| Formula | Space group | System | Method | Remark | Result |
|---|---|---|---|---|---|
| Zn5Cu4 | I4/mmm | - | MACE-MPA-0 (machine-learned potential) | - | cell volume per atom 13.1 Å³ per atom |
| CuNi4Zn5 | P4/mmm | - | r²SCAN | - | phonon resistivity ρ_ph perpendicular to c at room temperature 5.871 micro-ohm cm; phonon resistivity ρ_ph parallel to c at room temperature 3.495 micro-ohm cm; λ 0.159; electron mean free path at room temperature 22.77 nm |
| ordered Hf0.5Ti0.5Au | P4mm | - | LDA | - | near-Fermi-level density of states (DOS, window half-width ≈ 0.2 eV) 0.534 states/eV per atom; average Fermi velocity 4.323 10⁵ m/s |
| CaAuAgSi2 | F222 | - | HSE06 | - | theoretical band gap 0.00 eV |
| Sn3GeS2Se6 | P3m1 | -0.8% biaxial strain in the (0001) plane | MACE-MPA-0+D3(BJ) (machine-learned potential) | - | elastic strain energy 1.246 meV atom⁻¹; mean in-plane stress σ_∥ (positive = tensile) -1.063 GPa |
| CaAg2Si2 | I4/mmm | - | HSEsol | - | near-Fermi-level density of states (DOS, window half-width ≈ 0.2 eV) 0.245 states/eV per atom |
| delafossite ScCuO2 | R-3m | -1.6% uniaxial strain along [1-100] | r²SCAN | - | low-frequency dielectric constant 12.3 |
| Cd2B | P-3m1 | - | PET-OMat-S (machine-learned potential) | - | C44 10.43 GPa; Poisson's ratio (Hill) 0.374; polycrystalline P-wave velocity 3.498 km/s; transverse elastic wave velocity in the polycrystal 1.568 km/s; Debye temperature derived from elastic moduli 206.0 K |
| In3GaSe4 | R3m | - | HISS | - | theoretical band gap 1.45 eV |
| RhPS | P213 | on the lattice of RhPSe | LDA | - | theoretical band gap 1.32 eV |
| Sn6SSe4Te | P3m1 | - | r²SCAN | doubtful: the gap is so narrow that the bands may be inverted | electron effective mass 0.14 m_0 |
| CaPtSiN | P4/nmm | - | HSE06 | - | bulk modulus B 135 GPa |
| Hf3W2 | R-3m | - | LDA | - | near-Fermi-level density of states (DOS, window half-width ≈ 0.2 eV) 0.903 states/eV per atom |
| AuAlS2 | C2/c | - | r²SCAN | - | cell volume per atom 19.0 Å³ per atom |
| ordered Si0.25Ge0.75O2 | C2 | - | PET-OMAD-S (machine-learned potential) | - | bulk modulus B 18 GPa |
| Zr2VC2N | P-3m1 | - | PBEsol | - | cell volume per atom 11.1 Å³ per atom |
| ordered Ge0.75Si0.25 | P3m1 | - | PBEsol | - | cell volume per atom 22.0 Å³ per atom |
| BeZnS2 | P3m1 | - | PBEsol | - | bulk modulus B 86 GPa |
| Ga4B2N4AsP | Cm | - | SCAN+rVV10 | - | formation enthalpy -0.45 eV per atom |
| SrNiAu2 | R3m | - | PET-OMat-S (machine-learned potential) | - | formation enthalpy -0.38 eV per atom |
| Ca4AsTe2Cl | I4/mmm | - | r²SCAN | - | D_calc 3.634 g/cc; average nearest-neighbor distance 2.990 Å; lattice parameter a 6.129 Å; lattice constant c 12.79 Å; average Te-site bond length (6 nearest neighbors) 3.122 Å |
| Ti2Pt3 | C2/m | - | PBEsol | - | lowest zone-centre optic mode frequency (negative when imaginary) 100.5 cm^-1 |
| Cd2SSe | P-4m2 | +1.5% biaxial strain in the (110) plane | LDA | - | cell volume per atom 25.5 Å³ per atom |
| ordered Si0.75Ge0.25S2 | I-42m | - | r²SCAN+D3(BJ) | - | cell volume per atom 21.1 Å³ per atom |